Computed values

At the scalar-relativistic ωB97M-V level, an isolated system of one neutral beryllium atom and one neutral lutetium atom (ΔE = E_pair − ΣE_atom, lowest electronic state identified) (remark: not checked against measurements) shows an interaction energy (1.6 Å apart) of 5.075 eV, an interaction energy (1.8 Å apart) of 2.671 eV, an interaction energy (2 Å apart) of 1.229 eV, an interaction energy (2.2 Å apart) of 0.454 eV and an interaction energy (2.4 Å apart) of -0.172 eV. According to r²SCAN with semicore states, an O atom (bonded to 2 In, 1 Ga and 1 Zn at 1.88 to 2.43 Å) in amorphous phase of In-Ga-Zn-O with 4:2:3 cation stoichiometry (pristine, quenched model 2) (remark: such values missed their lab check; a learned potential made the glass; the sign means little, as η is near 1) has a quadrupole coupling C_Q of ¹⁷O of 1.66 MHz.